Computed values

1. germanium (Ge) (Fd-3m, cubic), substitutional Bi solute on the Ge site at a coherent (111) twin boundary, charge 0, with its carrier, as in a heavily doped crystal, relative to its site in the bulk: HSE06 on r2SCAN geometries (VASP) (remark: not checked against measurements; the cell has little or no gap) site energy (1.2 Å from the fault's middle, in hexagonal stacking) -0.069 eV, site energy (2.1 Å from the fault's middle, in cubic stacking) -0.060 eV
2. carborundum (SiC) (P6<sub>3</sub>mc, hexagonal), Ga substituting for Si at the (0001) stacking fault, (4,1) in Zhdanov notation,, 4H polytype, Zhdanov numbers counted towards the Si face, charge -1, relative to its hexagonal site in the bulk on the polar fault's lower-energy side: HSE06 on r2SCAN geometries (VASP) (remark: not checked against measurements; uncertain by about 0.005 eV from the potential step across the fault) site energy (0.3 Å from the fault's middle towards the cation face, in cubic stacking) 0.017 eV, site energy (2.2 Å from the fault's middle towards the anion face, in cubic stacking) 0.087 eV, site energy (2.8 Å from the fault's middle towards the cation face, in hexagonal stacking) -0.067 eV